Simulation summary

formula; symmetry; system; functional; calculated band-gap energy [eV]
Ga2Se2Te; I4_1md; -3% biaxial strain in the (110) plane; r²SCANh; 2.53